First-principles data

When Ru3Se5F2 [No. 4] is calculated with r2SCAN+rVV10, the maximum magnetic moment on an individual atom is 1.73 μ_B, the magnetic polarization J is 0.00 T and the energy of the lowest non-ferromagnetic order relative to the ferromagnetic state is -29 meV per magnetic atom. When CoFe5GeP2 [No. 6] is calculated with r2SCAN with spin-orbit coupling, self-consistent, the MAE per unit volume K in r2SCAN with self-consistent spin-orbit coupling is 0.62 MJ/m³ and the magnetocrystalline anisotropy energy per magnetic site in r2SCAN with self-consistent spin-orbit coupling is 0.081 meV.